Computed values

Li2Ca2Si2O7 in P6122 was studied in r²SCAN, where its hole mass (in the ab plane) equals 7.0 m_e.

C32H36Cl2N4O4Ru in P-1 was studied in r2SCAN+rVV10, where its hole mass (at 3° from b) equals 41 m_e.